{"formula": "Cl-loss channel forming OsO2Cl⁻ in DEA to gaseous OsO2Cl2", "xc": "PBE0-D3(BJ)//ωB97X-D3(BJ)", "remark": "not checked against measurements", "reaction threshold energy from thermochemistry at 0 K [eV]": -0.16}
{"formula": "electron-attachment-induced NH2 loss from gas-phase Bi(NH2)3 giving Bi(NH2)2⁻", "xc": "B2GP-PLYP-D3(BJ)//ωB97X-D3(BJ)", "remark": "not checked against measurements", "reaction threshold energy from thermochemistry at 0 K [eV]": 1.38}
{"formula": "gas-phase dissociative ionization e⁻ + SnMe3Br → SnMe3 + Br⁺ + 2 e⁻", "xc": "B2GP-PLYP-D3(BJ)//ωB97X-D3(BJ)", "remark": "not checked against measurements", "reaction threshold energy from thermochemistry at 0 K [eV]": 15.39}
{"formula": "the gas-phase dissociative electron attachment e⁻ + ScOF → ScF + O⁻", "xc": "CCSD(T)//ωB97X-D3(BJ)", "remark": "not checked against measurements", "reaction threshold energy from thermochemistry at 0 K [eV]": 5.27}
{"formula": "gas-phase ion-pair formation e⁻ + Si(NMe2)3(OMe) → Si(NMe2)3⁺ + OCH3⁻ + e⁻", "xc": "PBE0-D3(BJ)//ωB97X-D3(BJ)", "remark": "not checked against measurements", "reaction threshold energy from thermochemistry at 0 K [eV]": 8.48}
{"formula": "gas-phase dissociative ionization e⁻ + ZnMe(NMe2) → Zn(NMe2) + CH3⁺ + 2 e⁻", "xc": "r2SCAN-D4//ωB97X-D3(BJ)", "remark": "not checked against measurements", "reaction threshold energy from thermochemistry at 0 K [eV]": 13.16}
{"formula": "the gas-phase dissociative ionization e⁻ + GeH3(OH) → GeH3 + OH⁺ + 2 e⁻", "xc": "PBE0-D3(BJ)//ωB97X-D3(BJ)", "remark": "not checked against measurements", "reaction threshold energy from thermochemistry at 0 K [eV]": 17.04}
{"formula": "the gas-phase dissociative ionization e⁻ + Rh(C2H4)2 → Rh(C2H4) + C2H4⁺ + 2 e⁻", "xc": "B2GP-PLYP-D3(BJ)//ωB97X-D3(BJ)", "remark": "not checked against measurements", "reaction threshold energy from thermochemistry at 0 K [eV]": 11.82}
{"formula": "dissociative ionization of gaseous Ru(CO)3(NH3) to Ru(CO)2(NH3)⁺ + CO + 2e⁻ by electron impact", "xc": "B2GP-PLYP-D3(BJ)//ωB97X-D3(BJ)", "remark": "not checked against measurements", "reaction threshold energy from thermochemistry at 0 K [eV]": 8.78}
{"formula": "gas-phase negative ion formation via e⁻ + SnCl2(OH2) → SnCl(OH2) + Cl⁻", "xc": "CCSD(T)//ωB97X-D3(BJ)", "remark": "not checked against measurements", "reaction threshold energy from thermochemistry at 0 K [eV]": 0.63}
{"formula": "the gas-phase dissociative ionization e⁻ + BBr3(SMe2) → BBr3⁺ + Me2S + 2 e⁻", "xc": "PBE0-D3(BJ)//ωB97X-D3(BJ)", "remark": "not checked against measurements", "reaction threshold energy from thermochemistry at 0 K [eV]": 11.12}
{"formula": "gas-phase negative ion formation via e⁻ + InHFCl → InFCl + H⁻", "xc": "PBE0-D3(BJ)//ωB97X-D3(BJ)", "remark": "not checked against measurements", "reaction threshold energy from thermochemistry at 0 K [eV]": 2.16}
{"formula": "gas-phase dissociative ionization e⁻ + Si(NsBu2) → Si⁺ + NsBu2 + 2 e⁻", "xc": "PBE0-D3(BJ)//ωB97X-D3(BJ)", "remark": "not checked against measurements", "reaction threshold energy from thermochemistry at 0 K [eV]": 11.95}
{"formula": "gas-phase dissociative electron attachment e⁻ + MoO2Cl2(NMe3) → MoOCl2(NMe3)⁻ + O", "xc": "ωB97M-V//ωB97X-D3(BJ)", "remark": "not checked against measurements; far from the other functionals", "reaction threshold energy from thermochemistry at 0 K [eV]": 4.07}
{"formula": "gas-phase electron-impact dissociative ionization ScH2(NH2) + e⁻ → ScH(NH2)⁺ (rearranged) + H + 2e⁻", "xc": "CCSD(T)//ωB97X-D3(BJ)", "remark": "not checked against measurements; a ground state's spin is unsure", "reaction threshold energy from thermochemistry at 0 K [eV]": 9.74}
{"formula": "the gas-phase ion-pair formation e⁻ + Mo(PF3)4 → Mo(PF3)3⁺ + PF3⁻ + e⁻", "xc": "r2SCAN-D4//ωB97X-D3(BJ)", "remark": "not checked against measurements", "reaction threshold energy from thermochemistry at 0 K [eV]": 9.84}
{"formula": "electron-induced heterolysis RhH(PF3) → RhH⁺ + PF3⁻ in the gas phase", "xc": "B2GP-PLYP-D3(BJ)//ωB97X-D3(BJ)", "remark": "not checked against measurements", "reaction threshold energy from thermochemistry at 0 K [eV]": 11.16}
{"formula": "the gas-phase dissociative electron attachment e⁻ + MoBr3 → MoBr2⁻ + Br", "xc": "r2SCAN-D4//ωB97X-D3(BJ)", "remark": "not checked against measurements", "reaction threshold energy from thermochemistry at 0 K [eV]": 0.89}
{"formula": "dissociative electron attachment to gas-phase TiH yielding H⁻ and Ti", "xc": "CCSD(T)//ωB97X-D3(BJ)", "remark": "not checked against measurements; a ground state's spin is unsure", "reaction threshold energy from thermochemistry at 0 K [eV]": 1.38}
{"formula": "gas-phase dissociative ionization e⁻ + Ti(SiH3)(OMe)3 → Ti(SiH3)(OMe)2⁺ (rearranged) + OCH3 + 2 e⁻", "xc": "ωB97M-V//ωB97X-D3(BJ)", "remark": "not checked against measurements; a ground state's spin is unsure", "reaction threshold energy from thermochemistry at 0 K [eV]": 10.82}
{"formula": "reaction H2O2(g) + e⁻ → OH⁺(g) + OH(g) + 2e⁻", "case": "parent molecule: hydrogen peroxide", "xc": "ωB97M-V//ωB97X-D3(BJ)", "reaction threshold energy from thermochemistry at 0 K [eV]": 15.04}
{"formula": "electron-impact fragmentation of Si(GeH3)Cl3 gas into the cation Si(GeH3)Cl2⁺ and the atomic anion Cl⁻", "xc": "ωB97M-V//ωB97X-D3(BJ)", "remark": "not checked against measurements", "reaction threshold energy from thermochemistry at 0 K [eV]": 8.19}
{"formula": "gas-phase dissociative ionization e⁻ + GaMe3(NCMe) → GaMe3⁺ + MeCN + 2 e⁻", "case": "NCMe: acetonitrile", "xc": "B2GP-PLYP-D3(BJ)//ωB97X-D3(BJ)", "remark": "not checked against measurements", "reaction threshold energy from thermochemistry at 0 K [eV]": 9.00}
{"formula": "gas-phase dissociative ionization e⁻ + TaF4(OSiMe3) → TaF4 + OSiMe3⁺ (rearranged) + 2 e⁻", "xc": "r2SCAN-D4//ωB97X-D3(BJ)", "remark": "not checked against measurements", "reaction threshold energy from thermochemistry at 0 K [eV]": 11.51}
{"formula": "gas-phase dissociative ionization e⁻ + SnH2Et → SnHEt⁺ + H + 2 e⁻", "xc": "B2GP-PLYP-D3(BJ)//ωB97X-D3(BJ)", "remark": "not checked against measurements", "reaction threshold energy from thermochemistry at 0 K [eV]": 9.76}
{"formula": "gas-phase negative ion formation via e⁻ + LaH2(NH2) → LaH(NH2) + H⁻", "xc": "CCSD(T)//ωB97X-D3(BJ)", "remark": "not checked against measurements", "reaction threshold energy from thermochemistry at 0 K [eV]": 2.21}
{"formula": "gas-phase dissociative electron attachment e⁻ + 1-C6H12 → CH2CHCH2CH2⁻ + C2H5", "case": "parent molecule: 1-hexene", "xc": "CCSD(T)//ωB97X-D3(BJ)", "remark": "not checked against measurements", "reaction threshold energy from thermochemistry at 0 K [eV]": 3.61}
{"formula": "Cl-loss channel forming CdCl⁻ in DEA to gaseous CdCl2", "xc": "r2SCAN-D4//ωB97X-D3(BJ)", "remark": "not checked against measurements", "reaction threshold energy from thermochemistry at 0 K [eV]": 1.61}
{"formula": "gas-phase ion-pair formation e⁻ + AlH2(NHMe) → AlH2⁻ + NHMe⁺ (rearranged) + e⁻", "xc": "r2SCAN-D4//ωB97X-D3(BJ)", "remark": "not checked against measurements", "reaction threshold energy from thermochemistry at 0 K [eV]": 9.32}
{"formula": "gas-phase dissociative ionization e⁻ + SiH2(PMe3) → SiH(PMe3)⁺ + H + 2 e⁻", "xc": "PBE0-D3(BJ)//ωB97X-D3(BJ)", "remark": "not checked against measurements", "reaction threshold energy from thermochemistry at 0 K [eV]": 9.42}
{"formula": "gas-phase dissociative electron attachment e⁻ + ZrCl2(NMe2)2 → ZrCl2(NMe2)⁻ + NMe2", "xc": "r2SCAN-D4//ωB97X-D3(BJ)", "remark": "not checked against measurements", "reaction threshold energy from thermochemistry at 0 K [eV]": 2.98}
{"formula": "gas-phase dissociative ionization e⁻ + InMeBr2 → InBr2 + CH3⁺ + 2 e⁻", "xc": "CCSD(T)//ωB97X-D3(BJ)", "remark": "not checked against measurements", "reaction threshold energy from thermochemistry at 0 K [eV]": 12.43}